DFT results

Compound & Symmetry & System & Functional & Remark & Result \\
\hline
Zr5NbC5 & C2/m & (100) surface, 14.7 Å film & PBEsol & - & density of states within about 0.2 eV of the Fermi energy 0.405 states/eV per atom \\
SrHfPt & P4/nmm & (100) surface, 11.7 Å film & HSE06 & - & density of states within about 0.2 eV of the Fermi energy 0.785 states/eV per atom \\
Ba$_{2}$PtGa & R3m & - & HISS & - & density of states within about 0.2 eV of the Fermi energy 0.896 states/eV per atom \\
MgVN$_{2}$ & R$\bar{3}$m & (10$\bar{1}$0) slab, d$_{slab}$ = 4.2 Å & mBEEF & doubtful & density of states within about 0.2 eV of the Fermi energy 0.313 states/eV per atom; spin polarization near the Fermi level -8.86 %; max. atomic spin moment m$_{s}$ 1.532 μB \\
SrPdIn & Pnma & (001) slab, d$_{slab}$ = 12.7 Å & vdW-DF3-opt2 & - & density of states within about 0.2 eV of the Fermi energy 0.631 states/eV per atom \\
Ag$_{3}$Al$_{4}$ & R$\bar{3}$m & (11$\bar{2}$0) slab, d$_{slab}$ = 7.4 Å & r2SCAN & doubtful & density of states within about 0.2 eV of the Fermi energy 0.409 states/eV per atom \\
ScZrRh2 & Fm-3m & (110) surface, 4.6 Å film & PBEsol & - & density of states within about 0.2 eV of the Fermi energy 0.754 states/eV per atom \\
Ir$_{3}$Pt & P4/mmm & (110) slab, d$_{slab}$ = 3.8 Å & PBEsol & - & density of states within about 0.2 eV of the Fermi energy 1.823 states/eV per atom \\